{"formula": "TiSnF₈", "case": "two-dimensional structure, biaxial strain ε∥ = +2%", "xc": "PBE", "ionisation energy [eV]": 10.70}
{"formula": "anti-Ruddlesden-Popper Sr₄Sb₂O", "sg": "I4/mmm, #139", "xc": "PBE", "single-crystal elastic constant C13 [GPa]": 22.22, "single-crystal elastic constant C33 [GPa]": 72.33, "single-crystal elastic constant C44 [GPa]": 24.00, "polycrystalline Poisson's ratio ν (Hill average)": 0.226, "longitudinal acoustic velocity (polycrystalline average) [km s⁻¹]": 4.104, "S-wave velocity of the polycrystalline material [km s⁻¹]": 2.442}
{"formula": "Ni3Cu3Sn2", "sg": "Pm", "case": "at 10 GPa", "xc": "PBEsol", "a [angstrom]": 4.507, "length of lattice vector b [angstrom]": 4.188, "lattice constant c [angstrom]": 5.229, "volumetric mass density [g/cm³]": 10.16, "average nearest-neighbor distance [angstrom]": 2.521, "distance from tin to the closest atom in its first coordination shell [angstrom]": 2.575}
{"formula": "SnSiO₄", "sg": "P4̄2₁m, #113", "case": "keeping the SnGeO₄ lattice", "xc": "optB88-vdW", "effective mass of electrons [m₀]": 0.23}
{"formula": "Hf9Zr", "sg": "P-6m2", "xc": "PET-MAD-S 1.6 (machine-learned potential)", "average volume per atom [Å3/atom]": 22.6}
{"formula": "Ba₂CaCl₆", "sg": "I4/mmm, #139", "xc": "PBE", "heat of formation [eV/atom]": -2.43}
{"formula": "TaW₆", "sg": "Fmmm, #69", "case": "under biaxial strain of -2% in the (010) plane", "xc": "PBE", "average volume per atom [Å3/atom]": 16.0}
{"formula": "TiSbI", "sg": "P3m1, #156", "case": "at 1 gigapascals", "xc": "rVV10", "average volume per atom [Å3/atom]": 28.3}
{"formula": "CsCl-type PdMn", "xc": "SCAN", "remark": "doubtful", "mean density of states in a window of roughly ±0.4 eV centred on EF [states/eV per atom]": 0.471}
{"formula": "MgScS₂I", "sg": "I4̄m2, #119", "case": "under biaxial strain of +0.75% in the (001) plane", "xc": "r2SCAN", "average volume per atom [Å3/atom]": 27.1}
{"formula": "Sr2ZrSnO6", "sg": "I4/m", "case": "-0.75% biaxial strain in the (001) plane", "xc": "rigid-ion Morse (force field)", "average volume per atom [Å3/atom]": 13.6}
{"formula": "wurtzite aluminum phosphide", "xc": "LDA", "average volume per atom [Å3/atom]": 20.2}